Calculated properties

formula, system, functional, remark, "fracture-surface segregation energy of an interstitial solute relative to bulk CuAl2, solute on the CuAl2 side (negative if bound) [eV]"
interstitial H at the coincidence interface of Al-terminated θ-CuAl2(001) with TiN(001), "Γ = 1/0.72 atoms/nm², 1:4 interface supercell, twisted by 0°, TiN lattice strained 0.3% and 0.3%", r2SCAN, "not checked against measurements; an idealized interface, with no sites tried inside the TiN", -0.40